Simulation summary

At the PBEsol ΔSCF on r²SCAN+rVV10 geometries level, a surface Co atom (bonded to H and 9 Co; level with the adsorbate-free surface's top heavy atom; one of 2 alike) beside reacted BuSH (split into C4H9S (on Co) and H (on Co)) on uncovered (0001) face of cobalt (coverage 1.19 × 10¹⁴ cm⁻²) (remark: its lab check passed, but had no case like this; its calibration, in a metal, may not carry over; other products may be lower; about the mean of a spin-split line) shows a Co 2p3/2 BE (vs. EF, one-point calibration to experiment) of 778.22 eV.

According to PBEsol ΔSCF on r²SCAN+rVV10 geometries, a surface Co atom (bonded to 7 Si, and to Si of the adsorbate; 0.5 Å below the adsorbate-free surface's top heavy atom) beside reacted SiH3(NEt2) (split into C4H12NSi (on Co and Si) and H (on Co and Si)) on bare CoSi2(111), ending in a Si-Co-Si trilayer (coverage 0.91 per nm²) (remark: its lab check passed, but had no case like this; its calibration, in a metal, may not carry over; other products may be lower) has a Co 2p3/2 BE (vs. EF, one-point calibration to experiment) of 778.78 eV.